First-principles data

With GW (G0W0 from HSE06), we obtain for CuHg$_{2}$AlTe$_{4}$ in #31 (under uniaxial strain of -2% in the [100] direction) a calculated smallest direct gap of 0.866 eV and a 50th-percentile optical transition energy of 4.154 eV. Calculations on FeSi$_{2}$ (iron disilicide) in #123 with PBEsol+DMFT yield a largest long-lived d-shell local moment in the paramagnetic state of 0.171 μB, a maximum equal-time d-shell moment of 1.571 μB and a quasi-particle mass in units of the bare band mass of 1.341. With optB86b-vdW, we obtain for UCoAl in #189 ((0001) biaxial strain, ε = +2.25%) a magnetization M of 0.4 μB/atom. With AM05, we obtain for LiZrPdTl in P-43m (remark: doubtful: it includes the strain energy of another functional's geometry) a formation energy from the elements of -0.3 eV per atom. With PET-OMat-S (machine-learned potential), we obtain for BaAuP in I-4m2 (remark: without LO-TO splitting) a maximum zone-center phonon frequency (no LO-TO splitting) of 305 cm^-1. With HSE06@PBE, we obtain for CaPbSn$_{2}$O$_{6}$ in #25 (pressure: 12 GPa) a calculated energy gap of 4.0 eV. With r²SCAN, we obtain for Mo2SnB in R3m a ρ of 8.927 g/cc, an avg. NN distance r$_{NN}$ of 2.354 Å, a lattice parameter along the a axis of 3.197 Å, a c of 20.26 Å and an average nearest-neighbor distance at the 6-coordinate B site of 2.188 Å. With GGA-PBEsol, we obtain for In$_{3}$P$_{2}$Sb in #139 (pressure: 3 GPa) a density of states N(E) averaged over approximately E$_{F}$ ± 0.2 eV of 0.480 states/eV per atom.